r2SCAN+rVV10 gives Na3AlH6 (P21/c) an energy to give off H2 of 0.65 eV per molecule. r2SCAN+rVV10 gives SiAsSe3 (R-3) a bulk modulus of 18 GPa.